First-principles data

Formula; Space group; Case; Functional; Result
MgNb2O6; No. 60; (010) surface plane; r²SCAN; IP 7.78 eV
Rh3IrS6; No. 2; temperature: 900, bands: hse06, carriers: holes, doping: 19; strained cells' stresses (r2SCAN+rVV10); longitudinal modulus used as AMSET input 298 GPa
ScMn4Co8Ga3; Pm-3m; -; r²SCAN; formation energy -0.18 eV/atom
HgAl2GeSb4; No. 121; -; r²SCAN; formation energy -0.09 eV/atom
HgZn2Sb3; No. 14; -; r²SCAN; "elastic shear modulus 24 GPa; elastic modulus 60 GPa"
Li2Te; No. 194; -; r2SCAN+D4; K_0 27 GPa
AcSbO3; R3c; -; r²SCAN; K_0 24 GPa
Ga4BiSb3; No. 121; (001) surface plane; r²SCAN; surface energy γ 0.67 J m-2
Mn3H2F8; C2/m; -; r2SCAN+U; "elastic shear modulus 17 GPa; elastic modulus 46 GPa"
LiCuO2; No. 141; -; HSE; theoretical band gap 1.87 eV
PtIrTeSe3; No. 10; -; r²SCAN; "mass density 9.09 g/cm^3; ΔE vs. competing phases 40 meV/atom; cohesive energy 4.17 eV/atom"
Be2BAsSeS; No. 156; temperature: 300; Boltzmann equation in r2SCAN; "Tr(κ_L)/3 (r2SCAN, T = 300 K) 101.2 W/m-K; lowest directional κ_L at 300 K (r2SCAN, phonon BTE) 59.07 W/m-K; κ_L,max/κ_L,min at 300 K (r2SCAN, BTE) 2.07; ⟨Γ/ω⟩ (phonon BTE, r2SCAN, 300 K) 0.19 %; off-diagonal share of the lattice thermal conductivity at 300 K from r2SCAN Boltzmann transport 0.13 %"